{"compound": "trigonal Sn5Si7", "space_group": "P3m1", "system": "(10-10) in-plane biaxial strain of -1.6%", "method": "PET-OMAD-S (machine-learned potential)", "E_strained − E_unstrained [meV/atom]": 4.390, "direction-averaged in-plane stress σip (positive for tension) [GPa]": -1.748}
{"compound": "monoclinic Ga2AlPAs2", "space_group": "Pm", "system": "(001) in-plane biaxial strain of -1%", "method": "SevenNet-0 (machine-learned potential)", "E_strained − E_unstrained [meV/atom]": 1.760, "direction-averaged in-plane stress σip (positive for tension) [GPa]": -1.268}
{"compound": "PtPI", "system": "sheet, ε_biax = +2% in plane", "method": "DFT (PBEsol)", "E_strained − E_unstrained [meV/atom]": 7.174, "avg. in-plane σ2D (tension > 0) [N/m]": 1.466}
{"compound": "orthorhombic WVO4", "space_group": "Cmmm", "system": "(010) in-plane biaxial strain of +0.5%", "method": "MACE-MPA-0 (machine-learned potential)", "remark": "doubtful: it relaxed to a cell whose proportions differ from the given one's by over 8%", "E_strained − E_unstrained [meV/atom]": 0.792, "direction-averaged in-plane stress σip (positive for tension) [GPa]": 2.164}
{"compound": "tetragonal Sr3HfZr2O9", "space_group": "P4/mmm", "system": "ε_[001] = -1%, uniaxial", "method": "PET-OMat-S (machine-learned potential)", "E_strained − E_unstrained [meV/atom]": 1.358, "uniaxial normal stress (compression negative) [GPa]": -3.051}
{"compound": "trigonal InGa2Al3Sb6", "space_group": "P31m", "system": "ε_[0001] = -3.6%, uniaxial", "method": "DFT (PBE)", "E_strained − E_unstrained [meV/atom]": 12.21, "uniaxial normal stress (compression negative) [GPa]": -3.382}
{"compound": "monoclinic ordered Hf0.5Ti0.5RuO4", "space_group": "P2/m", "system": "ε_[100] = -1.2%, uniaxial", "method": "r2SCAN meta-GGA", "E_strained − E_unstrained [meV/atom]": 0.674, "uniaxial normal stress (compression negative) [GPa]": -1.458}
{"compound": "orthorhombic HfGe2NbO8", "space_group": "C222", "system": "uniaxial ε_[010] = +2.4%, ε⊥ = 0", "method": "PET-OMat-S (machine-learned potential)", "E_strained − E_unstrained [meV/atom]": 4.559, "uniaxial normal stress (compression negative) [GPa]": 4.605}
{"compound": "Ga4Se3S", "system": "sheet, +0.5% biaxial strain in its plane", "method": "DFT (PBEsol)", "E_strained − E_unstrained [meV/atom]": 0.296, "avg. in-plane σ2D (tension > 0) [N/m]": 0.478}
{"compound": "hexagonal Cu3Au3Sn2", "space_group": "P-6m2", "system": "+1.6% biaxial strain parallel to (10-10), zero out-of-plane strain", "method": "MACE-MPA-0 (machine-learned potential)", "E_strained − E_unstrained [meV/atom]": 5.272, "direction-averaged in-plane stress σip (positive for tension) [GPa]": 2.856}
{"compound": "monoclinic ordered PbS0.25Se0.5Te0.25", "space_group": "Cm", "system": "(100) in-plane biaxial strain of +1.5%", "method": "DFT (PBEsol)", "E_strained − E_unstrained [meV/atom]": 2.688, "direction-averaged in-plane stress σip (positive for tension) [GPa]": 1.002}
{"compound": "cubic Rb2PdF6", "space_group": "Fm-3m", "system": "(001) in-plane biaxial strain of -2%", "method": "SevenNet-l3i5 (machine-learned potential)", "E_strained − E_unstrained [meV/atom]": 1.219, "direction-averaged in-plane stress σip (positive for tension) [GPa]": -0.538}
{"compound": "trigonal ordered Mg0.5Zn0.5O", "space_group": "P3m1", "system": "ε_[0001] = +1.5%, uniaxial", "method": "DFT (PBEsol)", "E_strained − E_unstrained [meV/atom]": 0.901, "uniaxial normal stress (compression negative) [GPa]": 1.797}
{"compound": "rhombohedral YSc3Al3N7", "space_group": "R3m", "system": "(0001) in-plane biaxial strain of +2.4%", "method": "DFT (PBEsol)", "E_strained − E_unstrained [meV/atom]": 17.79, "direction-averaged in-plane stress σip (positive for tension) [GPa]": 11.18}
{"compound": "orthorhombic ordered BaZr0.5Ti0.5O3", "space_group": "Pmm2", "system": "(001) in-plane biaxial strain of +3%", "method": "rigid-ion Morse (force field)", "remark": "doubtful", "E_strained − E_unstrained [meV/atom]": 24.17, "direction-averaged in-plane stress σip (positive for tension) [GPa]": 8.716}
{"compound": "hexagonal Na2Sr2CS", "space_group": "P-6", "system": "uniaxial ε_[0001] = +3%, ε⊥ = 0", "method": "SevenNet-l3i5+D3(BJ) (machine-learned potential)", "E_strained − E_unstrained [meV/atom]": 3.997, "uniaxial normal stress (compression negative) [GPa]": 1.953}
{"compound": "chalcopyrite copper indium diselenide", "space_group": "I-42d", "system": "ε_[001] = -2%, uniaxial", "method": "DFT (PBE)", "E_strained − E_unstrained [meV/atom]": 1.147}
{"compound": "rock-salt lithium hydride", "system": "ε_[110] = +1.5%, uniaxial", "method": "MACE-MPA-0 (machine-learned potential)", "E_strained − E_unstrained [meV/atom]": 0.519, "uniaxial normal stress (compression negative) [GPa]": 1.373}
{"compound": "beta-zirconium nitride iodide", "system": "(0001) in-plane biaxial strain of -1.5%", "method": "MACE-MPA-0+D3(BJ) (machine-learned potential)", "E_strained − E_unstrained [meV/atom]": 6.711, "direction-averaged in-plane stress σip (positive for tension) [GPa]": -3.533}
{"compound": "orthorhombic CoCu", "space_group": "Pmm2", "system": "(001) in-plane biaxial strain of +1.5%", "method": "PET-OMat-S (machine-learned potential)", "E_strained − E_unstrained [meV/atom]": 4.800, "direction-averaged in-plane stress σip (positive for tension) [GPa]": 4.452}
{"compound": "WMo3S7Se", "space_group": "P3m1", "system": "-4.5% uniaxial strain along [1-100], other dimensions held", "method": "PBE+D3(BJ)", "E_strained − E_unstrained [meV/atom]": 29.00, "uniaxial normal stress (compression negative) [GPa]": -12.07}
{"compound": "trigonal Mg3Zn2CdS3Se3", "space_group": "P31m", "system": "ε_[0001] = +1.2%, uniaxial", "method": "PET-OMAD-S (machine-learned potential)", "E_strained − E_unstrained [meV/atom]": 0.638, "uniaxial normal stress (compression negative) [GPa]": 0.764}
{"compound": "rhombohedral ordered In0.5Ga0.5P0.5As0.5", "space_group": "R3m", "system": "(0001) in-plane biaxial strain of -0.5%", "method": "PET-OMat-S (machine-learned potential)", "E_strained − E_unstrained [meV/atom]": 0.509, "direction-averaged in-plane stress σip (positive for tension) [GPa]": -0.663}
{"compound": "tetragonal Ta5Ge3", "space_group": "I4/mcm", "system": "+3.6% biaxial strain parallel to (001), zero out-of-plane strain", "method": "PET-MAD-S 1.6 (machine-learned potential)", "E_strained − E_unstrained [meV/atom]": 55.73, "direction-averaged in-plane stress σip (positive for tension) [GPa]": 14.48}
{"compound": "orthorhombic SnPb2S3", "space_group": "Immm", "system": "(001) in-plane biaxial strain of +1.5%", "method": "PET-MAD-S 1.6 (machine-learned potential)", "E_strained − E_unstrained [meV/atom]": 3.379, "direction-averaged in-plane stress σip (positive for tension) [GPa]": 1.373}
{"compound": "orthorhombic ordered Sn0.25Ge0.25Si0.5O2", "space_group": "Pmmm", "system": "(001) in-plane biaxial strain of +3%", "method": "rigid-ion Morse (force field)", "E_strained − E_unstrained [meV/atom]": 32.08, "direction-averaged in-plane stress σip (positive for tension) [GPa]": 17.05}
{"compound": "cubic ordered Sn0.25Si0.75C", "space_group": "P-43m", "system": "ε_[111] = +1.6%, uniaxial", "method": "MACE-MPA-0 (machine-learned potential)", "E_strained − E_unstrained [meV/atom]": 3.338, "uniaxial normal stress (compression negative) [GPa]": 5.689}
{"compound": "monoclinic ordered MnS0.5Te0.5", "space_group": "P2_1/m", "system": "ε_[001] = -2.4%, uniaxial", "method": "SevenNet-0 (machine-learned potential)", "E_strained − E_unstrained [meV/atom]": 2.361, "uniaxial normal stress (compression negative) [GPa]": -1.587}
{"compound": "trigonal MgHgZnS3", "space_group": "P3m1", "system": "-2.4% biaxial strain parallel to (0001), zero out-of-plane strain", "method": "MACE-MPA-0 (machine-learned potential)", "E_strained − E_unstrained [meV/atom]": 11.32, "direction-averaged in-plane stress σip (positive for tension) [GPa]": -3.385}
{"compound": "hexagonal Ta3Al3C5", "space_group": "P6_3/mmc", "system": "ε_[1-100] = +1%, uniaxial", "method": "MACE-MPA-0 (machine-learned potential)", "E_strained − E_unstrained [meV/atom]": 1.304, "uniaxial normal stress (compression negative) [GPa]": 3.696}
{"compound": "Ga5P4As", "space_group": "R3m", "system": "+1.5% shear strain between [0001] and [1-100]", "method": "PET-OMAD-S (machine-learned potential)", "E_strained − E_unstrained [meV/atom]": 0.576, "shear stress [GPa]": 0.583}
{"compound": "As2O5", "space_group": "Fdd2", "system": "+2.4% biaxial strain in the (100) plane, other dimensions held", "method": "DFT (PBEsol)", "E_strained − E_unstrained [meV/atom]": 1.885, "direction-averaged in-plane stress σip (positive for tension) [GPa]": 1.134}